{"formula": "monoclinic CdMnSe2", "sg": "Cm, No. 8", "case": "+1.5% uniaxial strain along [001]", "xc": "PBEsol", "longest Cd–X distance (X = first-shell neighbor) [angstrom]": 2.644, "mean transverse strain ε_trans [%]": -0.553}